Simulation summary

ordered Hf0.5Zr0.25Ti0.25Si (Pm) by PBEsol -> cell volume per atom 16.3 Å³/atom
ordered ZnS0.5Se0.5 (R3m) by PBEsol -> lowest optical phonon frequency at Γ (imaginary shown as negative) 60.86 cm⁻¹
ordered Ga0.5Al0.5P (P3m1) by PBEsol -> bulk modulus B 87 GPa
TiVO4 (P21/m), -4.5% biaxial strain in the (100) plane, other dimensions held by PBE -> average distance from each atom to its closest neighbor 1.789 angstrom, shortest bond length from V to its first coordination sphere 1.711 angstrom, longest V bond length in the first coordination shell 1.919 angstrom